Formula & Symmetry & Case & Functional & Remark & Result \\
\hline
orthorhombic Ca3MgO4 & Cmmm, no. 65 & negative charge carriers (e⁻) & r2SCAN + spin-orbit coupling & - & thermoelectric power at 900 K and a carrier density of 1e+18 cm⁻³ -657 μV/K; thermoelectric power at 900 K and a carrier density of 1e+19 cm⁻³ -460 μV/K; thermoelectric power at 900 K and a carrier density of 1e+20 cm⁻³ -270 μV/K; thermoelectric power at 900 K and a carrier density of 1e+21 cm⁻³ -117 μV/K \\
monoclinic BaFe2(SeO3)4 & P2/c, no. 13 & - & r2SCAN+U & - & √⟨u_a²⟩ of Ba at 298 K 0.101 Å; u_rms(Ba) along b at 298 K 0.123 Å; rms vibrational amplitude of barium in the c direction at 298 K 0.111 Å; √⟨u_a²⟩ of Fe at 298 K 0.099 Å; u_rms(Fe) along b at 298 K 0.079 Å; rms vibrational amplitude of iron in the c direction at 298 K 0.098 Å \\
rhombohedral MgMnTi2O6 & R3, no. 146 & - & r2SCAN+U and HSE06 & - & maximum longitudinal piezoelectric coefficient e33* 0.23 C m⁻²; maximum longitudinal piezoelectric strain coefficient 1.0 pC/N; largest shear piezoelectric modulus d 1.4 pC/N; abs(dh) 0.7 pC/N; maximum longitudinal piezoelectric voltage coefficient g33* 8.0 mV m/N; highest electromechanical coupling constant K² (thickness mode) 0.2 % \\
trigonal Na3CrCl6 & P-31c, no. 163 & absolute temperature 300 K & r2SCAN+U & - & 50% quantile of the κL-weighted phonon frequency distribution for a 100 nm grain size 35 1/cm; 90% quantile of the κL-weighted phonon frequency distribution for a 100 nm grain size 131 1/cm \\
monoclinic SrAl4O7 & C2/c, no. 15 & - & DFT (r2SCAN) & - & thermal expansion contribution to the band gap temperature coefficient at 300 K -0.05 meV/K; band gap shift due to zero-point lattice expansion -42 meV; band gap shift at 300 K due to zero-point and thermal lattice expansion -48 meV \\
BaSr3S4 & Cmmm & - & r2SCAN+rVV10 & without LO-TO splitting & highest phonon wavenumber at q = 0 (without LO–TO splitting) 257 1/cm \\
tetragonal ZrTa2N & P4/nmm, no. 129 & - & DFT (r2SCAN) & - & intraband plasma frequency Ωp 4.6 eV; ⟨v_F²⟩^(1/2) 0.45 ×10⁶ m/s; total DOS at the Fermi level (both spins) 0.62 per eV per atom; electron–phonon coupling constant λ 0.56; transport electron-phonon coupling constant 0.64; phonon energy ħω where cumulative λtr(ω) reaches λtr/2 16 meV \\
cubic PtSbS & P213, no. 198 & - & DFT (r2SCAN) & - & Pt root mean square displacement (1D RMSD) at 298 K 0.084 Å; Sb root mean square displacement (1D RMSD) at 298 K 0.082 Å; S root mean square displacement (1D RMSD) at 298 K 0.092 Å \\